Relaxed structures from a DFT study of these cases:
- an N vacancy with added F near the interface of Si3N4 on the polar faces of GaN
- an N vacancy near the interface of Si3N4 on the polar faces of GaN

They can include metastable forms and reference structures, such as a clean host or a free molecule. Learned potentials proposed many of the starting structures, and made any amorphous part.

A periodic cell (FGa75H21N145Si50, charge +2), relaxed in HSE06:
292
Lattice="11.4786 0 0 -0.4415 11.4701 0 -0.2932 -0.2245 23.9293" pbc="T T T"
H 7.257 10.299 0.031
N 10.164 1.235 0.449
N 0.032 6.636 0.544
N 9.187 4.411 0.689
N 6.998 1.971 0.822
N 3.844 2.719 0.842
N 0.764 3.572 0.84
N 6.134 4.987 0.767
N 2.17 8.863 0.846
N 10.542 9.641 0.8
N 4.308 11.094 0.781
N 1.69 0.438 0.868
N 3.059 5.783 0.893
N 8.311 7.363 0.938
N 5.271 8.084 0.909
N 7.423 10.406 1.019
Ga 8.742 2.505 1.255
Ga 9.236 10.976 1.326
Ga 0.407 1.686 1.363
Ga 5.695 3.179 1.412
Ga 10.955 4.881 1.42
Ga 4.757 6.268 1.421
Ga 1.784 7.036 1.371
Ga 10.138 7.846 1.359
Ga 0.845 10.188 1.4
Ga 6.535 0.275 1.451
Ga 3.381 0.907 1.458
Ga 2.586 4.088 1.469
Ga 7.849 5.568 1.462
Ga 3.922 9.343 1.499
Ga 7.004 8.619 1.572
N 0.358 1.749 3.344
N 8.803 2.512 3.278
N 10.972 4.84 3.345
N 10.11 7.853 3.327
N 9.225 10.944 3.31
N 6.539 0.201 3.409
N 3.482 0.954 3.411
N 5.659 3.268 3.376
N 2.575 4.005 3.414
N 7.881 5.557 3.388
N 4.822 6.323 3.395
N 1.694 7.096 3.363
N 3.915 9.371 3.421
N 0.818 10.129 3.377
N 7.009 8.618 3.479
Ga 1.688 0.46 3.979
Ga 10.096 1.245 3.99
Ga 7.018 2.002 3.952
Ga 3.907 2.74 4.025
Ga 0.808 3.515 3.994
Ga 9.216 4.274 3.981
Ga 6.108 5.035 4.02
Ga 3.03 5.811 3.974
Ga -0.047 6.607 4.02
Ga 8.357 7.34 4.022
Ga 2.128 8.868 4.021
Ga 10.534 9.653 3.98
Ga 7.46 10.434 4.008
Ga 5.233 8.089 4.059
Ga 4.35 11.164 4.056
N 7.014 1.994 5.935
N 9.221 4.282 5.943
N 1.695 0.465 5.963
N 10.099 1.231 5.963
N 3.91 2.749 5.982
N 0.816 3.516 5.958
N 6.123 5.038 5.971
N 3.03 5.81 5.95
N -0.06 6.59 5.981
N 8.351 7.351 5.979
N 5.232 8.102 6.002
N 2.138 8.882 5.978
N 10.533 9.652 5.955
N 7.459 10.421 5.969
N 4.35 11.166 6.006
Ga 6.565 0.218 6.592
Ga 3.453 0.973 6.612
Ga 0.387 1.736 6.613
Ga 8.768 2.498 6.578
Ga 5.68 3.248 6.584
Ga 2.586 4.029 6.587
Ga 10.987 4.789 6.58
Ga 7.889 5.555 6.559
Ga 4.79 6.304 6.59
Ga 1.726 7.091 6.581
Ga 10.111 7.884 6.6
Ga 7.006 8.635 6.57
Ga 3.901 9.38 6.606
Ga 0.82 10.162 6.605
Ga 9.218 10.923 6.599
N 8.766 2.505 8.544
N 5.676 3.243 8.548
N 11.003 4.789 8.549
N 7.888 5.569 8.516
N 4.798 6.294 8.549
N 1.734 7.094 8.538
N 6.999 8.637 8.532
N 6.556 0.204 8.566
N 3.454 0.974 8.578
N 0.397 1.729 8.598
N 2.588 4.024 8.556
N 10.118 7.908 8.595
N 3.898 9.366 8.557
N 0.828 10.16 8.595
N 9.214 10.923 8.577
Ga 9.217 4.3 9.113
Ga 6.128 5.019 9.145
Ga -0.022 6.586 9.101
Ga 8.32 7.359 9.088
Ga 5.231 8.087 9.127
Ga 10.095 1.242 9.188
Ga 7 1.986 9.183
Ga 3.907 2.756 9.205
Ga 0.851 3.509 9.223
Ga 3.028 5.799 9.185
Ga 2.142 8.868 9.208
Ga 10.558 9.718 9.232
Ga 7.444 10.411 9.183
Ga 4.327 11.153 9.164
Ga 1.721 0.455 9.275
N 10.073 1.248 11.137
N 9.221 4.348 11.058
N 6.155 4.992 11.117
N 3.02 5.8 11.141
N -0.031 6.628 11.065
N 8.349 7.387 11.058
N 5.246 8.049 11.078
N 4.287 11.103 11.11
N 7.006 1.97 11.163
N 3.907 2.764 11.17
N 0.845 3.526 11.232
N 2.147 8.84 11.18
N 7.433 10.397 11.17
N 1.728 0.43 11.271
Ga 10.121 7.912 11.436
N 10.554 9.746 11.369
Ga 10.989 4.849 11.623
Ga 6.478 0.17 11.719
Ga 8.783 2.565 11.693
Ga 7.887 5.609 11.657
Ga 4.806 6.253 11.703
Ga 6.982 8.602 11.682
Ga 3.934 9.3 11.72
Ga 0.363 1.713 11.848
Ga 5.673 3.218 11.775
Ga 1.719 7.06 11.799
Ga 3.503 0.974 11.854
Ga 2.617 4.049 11.918
Ga 9.116 11.026 11.874
Ga 0.951 10.12 12.015
H 0.209 1.526 13.391
H 3.798 1.138 13.451
N 8.971 2.972 13.548
N 6.097 0.005 13.552
N 10.848 5.208 13.583
N 8.196 5.805 13.595
N 5.006 6.1 13.612
N 6.892 8.266 13.587
N 1.483 7.118 13.744
F 10.279 7.759 13.692
N 4.033 8.718 13.743
N 2.936 4.279 13.8
N 9.02 0.017 13.943
N 5.566 3.142 13.864
H 0.01 4.496 14.004
N 1.53 9.8 13.967
H 6.533 3.375 14.108
Si 9.222 4.563 14.089
H 4.271 9.655 14.106
Si 5.387 7.626 14.207
Si -0.02 6.698 14.345
Si 8.049 7.29 14.291
Si 4.536 4.637 14.364
H 0.457 2.637 14.473
Si 2.399 8.374 14.505
H 9.316 11.004 14.503
Si 5.561 1.338 14.568
Si 6.949 11.222 14.628
Si 8.834 1.735 14.718
N 0.547 3.405 15.143
N 7.244 1.408 15.264
Si 2.178 3.898 15.275
Si 0.888 10.603 15.265
N 1.511 0.807 15.512
N 9.232 4.346 15.747
N 10.665 10.638 15.68
N 3.368 2.735 15.841
N 8.482 7.883 15.818
N 4.646 0.46 15.902
N 10.097 1.839 15.911
N 5.698 7.662 15.904
N 6.588 10.2 15.922
N -0.376 6.772 16.018
N 4.696 4.83 16.087
Si 10.625 3.449 16.189
N 2.812 8.045 16.175
Si -0.111 0.797 16.293
Si 3.013 1.177 16.289
H 9.08 5.113 16.388
N 1.942 5.254 16.396
Si 7.02 8.637 16.457
Si 9.822 7.578 16.912
Si 4.379 7.928 16.926
N 1.287 10.02 16.893
Si 5.264 10.884 16.933
Si 4.527 3.337 16.988
H 6.413 2.057 17.073
Si 3.441 5.393 17.208
Si 0.503 5.72 17.197
Si -0.362 10.198 17.309
N 4.249 9.58 17.525
N 11.074 4.202 17.625
Si 2.512 9.17 17.615
N 5.677 2.35 17.718
H 6.818 6.043 17.831
N 2.574 1.361 17.925
N 10.292 8.91 17.925
N -0.147 0.311 18.005
N 9.399 6.421 18.072
N 4.064 6.695 18.104
N 6.837 0.126 18.176
N 3.486 4.001 18.197
N 7.096 8.773 18.151
H 2.04 0.62 18.35
N 0.6 6.75 18.588
H 8.711 2.144 18.755
Si 7.927 5.985 18.8
Si 2.678 2.726 18.95
Si 7.365 10.374 18.888
N 9.655 2.204 19.121
Si 10.062 3.88 19.073
Si 5.883 1.284 19.165
N 8.362 4.426 19.344
N 2.108 8.845 19.333
Si 10.369 0.682 19.435
Si 10.567 6.506 19.383
N 8.979 10.672 19.492
Si 10.101 9.295 19.643
Si 6.504 8.125 19.729
Si 4.28 6.272 19.834
Si 1.603 7.267 19.95
N 4.976 -0.077 19.952
N 1.315 3.031 19.98
N 3.849 2.276 20.096
N 10.939 4.975 20.077
N 5.428 4.899 20.172
N 7.5 6.857 20.241
N 2.564 5.862 20.268
N 9.887 7.768 20.307
N 4.896 7.924 20.265
N 6.641 9.753 20.316
N 6.41 2.48 20.366
Si 7.115 4.047 20.449
N 2.139 0.322 20.502
Si 1.135 4.657 20.627
N -0.028 9.89 20.573
Si 1.72 10.066 20.58
Si 3.775 0.722 20.805
Si 4.904 3.359 20.763
Si 4.78 9.74 20.806
N 10.994 0.93 21.143
Si 1.133 1.599 21.065
H -0.386 10.702 21.092
N 0.69 7.362 21.543
Si 8.692 7.367 21.475
H 0.146 8.222 21.496
N 3.139 9.889 21.667
Si 7.261 10.092 21.921
N 8.372 0.277 22.152
N 7.364 4.308 22.179
N 0.775 4.831 22.328
N 8.198 8.739 22.315
N 4.516 3.631 22.413
N 9.547 6.025 22.359
N 5.53 10.146 22.399
H 7.568 0.824 22.475
N 4.075 0.938 22.475
Si 9.807 1.255 22.517
N 1.678 2.302 22.545
N 10.124 3.031 22.526
H 5.482 6.116 22.563
Si -0.168 6.235 22.653
Si 8.971 4.395 22.845
Si 5.785 4.722 22.947
Si 0.38 3.352 23.05
Si 4.055 10.829 22.963
Si 3.429 2.404 23.053
H 10.183 9.401 23.711
H 5.02 7.914 23.821
H 1.933 8.642 23.756
H 7.966 7.296 23.859

A periodic cell (FGa75H21N145Si50, charge +1, net moment 1 μB), relaxed in HSE06:
292
Lattice="11.4786 0 0 -0.4415 11.4701 0 -0.2932 -0.2245 23.9293" pbc="T T T"
H 7.25 10.296 0.026
N 10.16 1.227 0.446
N 0.028 6.627 0.542
N 9.183 4.402 0.685
N 6.994 1.963 0.818
N 3.839 2.711 0.839
N 0.761 3.563 0.837
N 6.131 4.978 0.763
N 2.166 8.855 0.84
N 10.538 9.633 0.794
N 4.305 11.084 0.778
N 1.686 0.429 0.863
N 3.055 5.774 0.887
N 8.306 7.355 0.932
N 5.266 8.076 0.903
N 7.419 10.399 1.013
Ga 8.739 2.497 1.252
Ga 9.232 10.969 1.321
Ga 6.531 0.267 1.449
Ga 0.403 1.678 1.36
Ga 5.691 3.171 1.409
Ga 10.951 4.872 1.416
Ga 4.753 6.259 1.417
Ga 1.78 7.027 1.367
Ga 10.134 7.838 1.354
Ga 0.841 10.179 1.396
Ga 3.377 0.898 1.454
Ga 2.582 4.079 1.466
Ga 7.846 5.559 1.457
Ga 3.917 9.335 1.495
Ga 7 8.611 1.565
N 0.355 1.741 3.34
N 8.799 2.504 3.273
N 10.969 4.832 3.34
N 10.107 7.845 3.319
N 9.221 10.936 3.303
N 6.535 0.193 3.404
N 3.478 0.946 3.406
N 5.655 3.26 3.371
N 2.571 3.998 3.411
N 7.877 5.548 3.381
N 4.818 6.314 3.389
N 1.691 7.088 3.356
N 3.911 9.362 3.416
N 0.815 10.12 3.371
N 7.005 8.61 3.47
Ga 1.684 0.451 3.979
Ga 10.093 1.236 3.989
Ga 7.014 1.995 3.952
Ga 3.904 2.732 4.025
Ga 0.803 3.508 3.995
Ga 9.213 4.266 3.979
Ga 6.104 5.027 4.018
Ga 3.026 5.804 3.975
Ga -0.051 6.599 4.016
Ga 8.353 7.332 4.018
Ga 2.124 8.859 4.02
Ga 10.531 9.645 3.978
Ga 7.457 10.426 4.005
Ga 5.23 8.081 4.056
Ga 4.346 11.155 4.054
N 7.011 1.987 5.931
N 9.219 4.274 5.937
N 3.025 5.803 5.947
N 10.53 9.646 5.945
N 1.692 0.457 5.958
N 10.095 1.223 5.957
N 3.908 2.741 5.979
N 0.812 3.509 5.955
N 6.12 5.03 5.963
N -0.063 6.582 5.97
N 8.347 7.344 5.967
N 5.228 8.093 5.994
N 2.133 8.872 5.973
N 7.456 10.414 5.961
N 4.346 11.158 6.001
Ga 6.562 0.21 6.594
Ga 3.45 0.964 6.615
Ga 0.383 1.728 6.615
Ga 8.765 2.491 6.579
Ga 5.678 3.242 6.588
Ga 2.582 4.02 6.589
Ga 10.984 4.785 6.584
Ga 7.887 5.549 6.558
Ga 4.787 6.296 6.591
Ga 1.719 7.082 6.588
Ga 10.107 7.876 6.598
Ga 7.003 8.627 6.568
Ga 3.897 9.371 6.606
Ga 0.816 10.152 6.608
Ga 9.215 10.914 6.602
N 8.763 2.499 8.539
N 5.674 3.238 8.546
N 11.001 4.789 8.547
N 7.886 5.564 8.504
N 4.795 6.283 8.545
N 1.725 7.084 8.54
N 6.992 8.632 8.519
N 6.551 0.196 8.562
N 3.452 0.965 8.576
N 0.392 1.722 8.594
N 2.586 4.014 8.551
N 10.116 7.903 8.569
N 3.893 9.357 8.55
N 0.827 10.15 8.587
N 9.213 10.914 8.572
Ga 9.213 4.298 9.117
Ga -0.039 6.591 9.122
Ga 8.322 7.358 9.09
Ga 5.228 8.078 9.128
Ga 10.089 1.233 9.19
Ga 6.998 1.979 9.185
Ga 3.905 2.748 9.208
Ga 0.847 3.505 9.224
Ga 6.133 5.015 9.154
Ga 3.024 5.79 9.189
Ga 2.139 8.858 9.213
Ga 10.556 9.7 9.247
Ga 7.441 10.4 9.184
Ga 4.324 11.141 9.17
Ga 1.715 0.444 9.275
N 8.339 7.395 11.024
N 10.065 1.247 11.136
N 9.219 4.345 11.05
N 6.165 4.987 11.121
N 3.019 5.786 11.138
N -0.045 6.631 11.083
N 5.232 8.036 11.068
N 4.283 11.089 11.112
N 7.002 1.963 11.159
N 3.908 2.753 11.168
N 0.845 3.517 11.221
N 2.146 8.827 11.179
N 7.426 10.392 11.162
N 1.724 0.421 11.264
N 10.564 9.747 11.317
Ga 10.1 7.913 11.548
Ga 10.986 4.842 11.635
Ga 6.476 0.162 11.721
Ga 8.777 2.571 11.7
Ga 7.9 5.63 11.677
Ga 4.806 6.241 11.708
Ga 6.965 8.595 11.692
Ga 3.931 9.282 11.737
Ga 0.359 1.707 11.842
Ga 5.675 3.214 11.775
Ga 1.718 7.046 11.813
Ga 3.498 0.962 11.855
Ga 2.614 4.038 11.919
Ga 9.116 11.011 11.863
Ga 0.941 10.103 12.004
H 3.756 1.114 13.446
H 0.204 1.527 13.386
F 9.347 8.491 13.438
N 6.094 0.009 13.554
N 8.921 3.002 13.553
N 10.885 5.141 13.58
N 8.283 5.91 13.572
N 5.004 6.068 13.612
N 6.829 8.275 13.583
N 2.935 4.243 13.803
N 1.563 7.044 13.757
N 4.029 8.692 13.752
N 9.008 0.031 13.932
N 5.564 3.123 13.867
H 0.036 4.431 13.998
N 1.509 9.762 13.966
H 6.533 3.361 14.1
Si 9.221 4.611 14.08
H 4.282 9.621 14.121
Si 8.217 7.498 14.158
Si 5.398 7.59 14.217
Si -0.016 6.706 14.301
Si 4.533 4.615 14.365
H 0.465 2.609 14.498
Si 2.406 8.345 14.504
H 9.309 11.017 14.484
Si 5.572 1.331 14.581
Si 6.947 11.205 14.63
Si 8.815 1.748 14.711
N 0.558 3.365 15.178
N 7.238 1.395 15.281
Si 2.179 3.881 15.285
Si 0.878 10.581 15.26
N 1.512 0.786 15.505
N 9.229 4.357 15.739
N 10.656 10.636 15.677
N 3.37 2.717 15.85
N 8.477 7.887 15.821
N 4.645 0.447 15.905
N 10.084 1.837 15.902
N 5.681 7.644 15.918
N 6.583 10.181 15.924
N -0.366 6.755 16.016
N 4.693 4.811 16.091
Si 10.612 3.449 16.183
N 2.803 8.038 16.189
Si -0.116 0.797 16.279
Si 3.01 1.159 16.288
H 9.086 5.131 16.374
N 1.945 5.235 16.406
Si 7.022 8.601 16.444
Si 9.816 7.571 16.883
Si 4.372 7.923 16.931
N 1.276 10.017 16.896
Si 5.264 10.864 16.928
Si 4.527 3.322 16.993
H 6.407 2.037 17.071
Si 3.443 5.379 17.211
Si 0.499 5.715 17.188
Si -0.375 10.194 17.302
N 4.24 9.574 17.537
N 11.064 4.193 17.626
Si 2.502 9.163 17.611
N 5.679 2.335 17.722
H 6.809 6.038 17.832
N 2.572 1.346 17.927
N 10.296 8.899 17.924
N -0.158 0.31 17.998
N 9.396 6.421 18.067
N 4.06 6.682 18.11
N 7.084 8.759 18.149
N 6.838 0.112 18.177
N 3.49 3.988 18.205
H 2.029 0.608 18.346
N 0.602 6.734 18.593
H 8.712 2.135 18.729
Si 7.926 5.982 18.79
Si 2.671 2.715 18.948
Si 7.363 10.355 18.88
N 9.642 2.196 19.128
Si 10.055 3.873 19.067
Si 5.892 1.268 19.162
N 8.354 4.421 19.338
N 2.104 8.836 19.336
Si 10.36 0.674 19.427
Si 10.561 6.5 19.371
N 8.976 10.659 19.491
Si 10.102 9.283 19.633
Si 6.499 8.114 19.721
Si 4.274 6.264 19.834
Si 1.599 7.256 19.949
N 4.976 -0.082 19.956
N 1.303 3.021 19.975
N 3.827 2.273 20.112
N 10.928 4.969 20.078
N 5.423 4.891 20.177
N 7.497 6.848 20.239
N 2.56 5.851 20.275
N 9.889 7.759 20.307
N 4.893 7.914 20.27
N 6.638 9.742 20.314
N 6.402 2.472 20.365
Si 7.108 4.041 20.441
N 2.136 0.31 20.506
Si 1.124 4.649 20.62
N -0.032 9.88 20.575
Si 1.715 10.055 20.578
Si 3.771 0.715 20.805
Si 4.897 3.35 20.761
Si 4.779 9.73 20.803
N 10.989 0.922 21.14
Si 1.129 1.59 21.06
H -0.392 10.691 21.092
Si 8.689 7.358 21.468
H 0.142 8.214 21.499
N 0.689 7.356 21.551
N 3.138 9.88 21.668
Si 7.26 10.081 21.915
N 8.369 0.267 22.151
N 7.362 4.297 22.175
N 0.768 4.822 22.325
N 8.197 8.729 22.315
N 4.515 3.622 22.415
N 9.542 6.017 22.36
N 5.529 10.136 22.399
H 7.565 0.811 22.478
N 4.071 0.928 22.477
Si 9.804 1.247 22.509
N 1.673 2.293 22.541
N 10.119 3.022 22.524
H 5.483 6.108 22.562
Si -0.172 6.227 22.648
Si 8.968 4.387 22.84
Si 5.783 4.712 22.942
Si 3.425 2.396 23.049
Si 0.376 3.343 23.045
Si 4.053 10.819 22.959
H 1.928 8.633 23.75
H 10.178 9.393 23.704
H 5.014 7.905 23.815
H 7.963 7.289 23.852

A periodic cell (FGa75H21N145Si50, charge +1, net moment 1 μB), relaxed in HSE06:
292
Lattice="11.4786 0 0 -0.4415 11.4701 0 -0.2932 -0.2245 23.9293" pbc="T T T"
H 7.243 10.3 0.021
N 10.161 1.226 0.445
N 0.028 6.625 0.542
N 9.185 4.401 0.683
N 6.994 1.962 0.818
N 3.841 2.709 0.838
N 0.762 3.561 0.836
N 6.133 4.978 0.762
N 2.163 8.854 0.841
N 10.536 9.632 0.794
N 4.307 11.081 0.772
N 1.684 0.428 0.863
N 3.053 5.772 0.888
N 8.305 7.354 0.929
N 5.263 8.074 0.902
N 7.417 10.398 1.009
Ga 8.739 2.496 1.252
Ga 9.229 10.968 1.32
Ga 6.53 0.267 1.449
Ga 0.402 1.677 1.363
Ga 5.691 3.17 1.409
Ga 10.952 4.87 1.416
Ga 4.751 6.257 1.417
Ga 1.779 7.026 1.37
Ga 10.133 7.837 1.355
Ga 0.838 10.179 1.398
Ga 3.376 0.896 1.451
Ga 2.582 4.077 1.467
Ga 7.847 5.558 1.457
Ga 3.914 9.334 1.494
Ga 6.998 8.611 1.563
N 0.349 1.741 3.342
N 8.794 2.504 3.274
N 10.963 4.831 3.34
N 10.101 7.844 3.32
N 9.215 10.936 3.303
N 6.528 0.193 3.404
N 3.471 0.945 3.405
N 5.649 3.259 3.371
N 2.564 3.997 3.412
N 7.872 5.547 3.381
N 4.81 6.314 3.39
N 1.684 7.088 3.358
N 3.902 9.362 3.415
N 0.807 10.12 3.373
N 6.998 8.61 3.469
Ga 1.677 0.45 3.983
Ga 10.086 1.235 3.992
Ga 7.008 1.995 3.953
Ga 3.896 2.731 4.026
Ga 0.796 3.508 3.999
Ga 9.208 4.266 3.981
Ga 6.097 5.027 4.017
Ga 3.017 5.804 3.978
Ga -0.058 6.599 4.019
Ga 8.346 7.332 4.018
Ga 2.115 8.859 4.024
Ga 10.523 9.645 3.979
Ga 7.45 10.427 4.006
Ga 5.222 8.081 4.055
Ga 4.338 11.155 4.055
N 7 1.987 5.931
N 9.21 4.275 5.939
N 10.517 9.646 5.946
N 1.678 0.456 5.964
N 10.084 1.222 5.961
N 3.893 2.74 5.979
N 0.798 3.511 5.96
N 6.106 5.03 5.962
N 3.009 5.805 5.951
N -0.077 6.583 5.972
N 8.333 7.343 5.967
N 5.214 8.095 5.992
N 2.117 8.873 5.978
N 7.445 10.416 5.962
N 4.334 11.159 6.001
Ga 6.55 0.211 6.593
Ga 3.436 0.964 6.617
Ga 0.371 1.731 6.621
Ga 8.754 2.492 6.582
Ga 5.664 3.241 6.586
Ga 2.568 4.021 6.593
Ga 10.973 4.791 6.595
Ga 7.873 5.547 6.556
Ga 4.773 6.296 6.589
Ga 1.701 7.083 6.597
Ga 10.094 7.877 6.601
Ga 6.989 8.628 6.565
Ga 3.882 9.372 6.606
Ga 0.798 10.151 6.618
Ga 9.205 10.912 6.608
N 8.75 2.5 8.541
N 5.656 3.234 8.544
N 7.866 5.558 8.5
N 4.774 6.285 8.54
N 6.973 8.634 8.515
N 6.535 0.2 8.561
N 3.432 0.963 8.578
N 0.377 1.728 8.601
N 2.567 4.015 8.556
N 10.986 4.801 8.561
N 1.699 7.087 8.552
N 10.091 7.904 8.57
N 3.873 9.36 8.551
N 0.798 10.147 8.603
N 9.201 10.912 8.58
Ga 9.199 4.3 9.121
Ga 6.11 5.013 9.147
Ga 8.3 7.353 9.08
Ga 5.209 8.08 9.122
Ga 10.075 1.233 9.194
Ga 6.984 1.982 9.185
Ga 3.886 2.746 9.208
Ga 0.827 3.512 9.235
Ga 3.003 5.793 9.189
Ga -0.068 6.609 9.156
Ga 2.12 8.86 9.22
Ga 7.426 10.403 9.18
Ga 4.308 11.143 9.17
Ga 1.695 0.443 9.281
Ga 10.528 9.686 9.274
N 8.28 7.372 11.008
N 10.051 1.248 11.139
N 9.204 4.351 11.056
N 6.127 4.979 11.11
N 2.994 5.79 11.137
N -0.093 6.672 11.118
N 5.207 8.04 11.06
N 4.269 11.094 11.112
N 6.992 1.969 11.16
N 3.886 2.749 11.167
N 0.821 3.532 11.241
N 2.129 8.832 11.188
N 7.411 10.399 11.156
N 1.7 0.419 11.27
N 10.522 9.734 11.372
Ga 10.966 4.871 11.645
Ga 6.462 0.167 11.716
Ga 8.77 2.576 11.702
Ga 7.858 5.609 11.676
Ga 4.782 6.246 11.704
Ga 9.996 7.915 11.655
Ga 6.942 8.601 11.674
Ga 3.917 9.288 11.736
Ga 0.341 1.711 11.849
Ga 5.653 3.21 11.769
Ga 1.697 7.053 11.818
Ga 3.477 0.96 11.861
Ga 2.602 4.042 11.921
Ga 9.096 11.018 11.874
Ga 0.922 10.101 12.019
H 3.742 1.109 13.447
H 0.197 1.522 13.393
N 6.104 0.021 13.552
N 8.969 3 13.556
N 10.863 5.239 13.605
N 8.174 5.839 13.586
N 5.004 6.083 13.606
N 6.844 8.309 13.564
N 2.951 4.239 13.8
N 1.64 7.026 13.776
F 10.711 7.94 13.821
N 4.062 8.71 13.75
N 9.026 0.024 13.931
N 5.574 3.127 13.864
H 0.001 4.501 14.011
N 1.549 9.767 13.97
H 6.545 3.37 14.086
Si 9.2 4.616 14.093
Si 8.248 7.485 14.058
H 4.321 9.641 14.109
Si 5.423 7.599 14.209
Si 4.547 4.624 14.359
Si 0.115 6.682 14.39
H 0.46 2.641 14.463
Si 2.454 8.354 14.504
H 9.324 11.009 14.484
Si 5.594 1.341 14.585
Si 6.961 11.209 14.62
Si 8.843 1.746 14.71
N 0.56 3.397 15.146
N 7.263 1.4 15.274
Si 2.194 3.878 15.277
Si 0.909 10.584 15.259
N 1.534 0.792 15.505
N 9.24 4.356 15.749
N 10.685 10.636 15.674
N 8.532 7.91 15.751
N 4.668 0.452 15.907
N 10.11 1.836 15.904
N 3.385 2.72 15.851
N 5.717 7.644 15.908
N 6.606 10.185 15.915
N -0.321 6.739 16.046
N 4.71 4.815 16.086
Si 10.629 3.451 16.179
N 2.838 8.037 16.19
Si -0.092 0.794 16.279
Si 3.032 1.16 16.289
H 9.092 5.123 16.392
N 1.961 5.229 16.407
Si 7.067 8.602 16.41
Si 9.835 7.573 16.864
Si 4.411 7.923 16.929
N 1.307 10.017 16.896
Si 5.289 10.864 16.924
Si 4.544 3.326 16.99
H 6.428 2.045 17.069
Si 3.464 5.383 17.205
Si 0.523 5.696 17.212
Si -0.346 10.192 17.299
N 4.271 9.573 17.537
N 11.084 4.18 17.629
Si 2.533 9.158 17.609
N 5.698 2.341 17.72
H 6.824 6.032 17.818
N 2.591 1.35 17.927
N 10.321 8.894 17.913
N -0.136 0.307 17.996
N 9.409 6.423 18.049
N 4.087 6.682 18.106
N 7.119 8.757 18.126
N 6.862 0.114 18.17
N 3.507 3.993 18.203
H 2.055 0.608 18.35
N 0.621 6.725 18.605
H 8.725 2.126 18.727
Si 7.941 5.979 18.777
Si 2.687 2.719 18.946
Si 7.387 10.352 18.867
N 9.654 2.189 19.128
Si 10.068 3.865 19.069
Si 5.913 1.269 19.157
N 8.368 4.419 19.331
N 2.124 8.832 19.333
Si 10.379 0.669 19.425
Si 10.571 6.496 19.364
N 8.997 10.654 19.483
Si 10.121 9.278 19.622
Si 6.518 8.114 19.702
Si 4.292 6.264 19.831
N 4.993 -0.078 19.949
N 1.317 3.022 19.973
Si 1.616 7.256 19.956
N 3.84 2.276 20.112
N 10.936 4.966 20.075
N 5.439 4.89 20.176
N 7.512 6.846 20.224
N 2.579 5.853 20.279
N 9.902 7.756 20.298
N 4.913 7.915 20.259
N 6.655 9.74 20.299
N 6.417 2.473 20.362
Si 7.12 4.045 20.437
N 2.151 0.31 20.501
Si 1.136 4.648 20.62
N -0.014 9.877 20.565
Si 1.732 10.054 20.572
Si 3.787 0.717 20.799
Si 4.912 3.349 20.761
Si 4.797 9.73 20.793
N 11.004 0.92 21.138
Si 1.143 1.589 21.057
H -0.377 10.685 21.085
Si 8.7 7.355 21.459
H 0.155 8.214 21.501
N 0.701 7.356 21.555
N 3.155 9.879 21.659
Si 7.275 10.077 21.904
N 8.383 0.263 22.141
N 7.37 4.3 22.172
N 0.776 4.821 22.324
N 8.209 8.725 22.306
N 4.526 3.62 22.413
N 9.551 6.016 22.355
N 5.544 10.138 22.388
H 7.576 0.807 22.464
N 4.084 0.928 22.473
Si 9.814 1.245 22.507
N 1.683 2.293 22.539
N 10.127 3.021 22.522
H 5.489 6.108 22.561
Si -0.164 6.226 22.649
Si 8.975 4.386 22.838
Si 5.791 4.713 22.941
Si 3.434 2.394 23.047
Si 0.383 3.341 23.044
Si 4.066 10.818 22.952
H 10.176 9.391 23.705
H 7.963 7.287 23.849
H 5.011 7.902 23.814
H 1.923 8.63 23.751
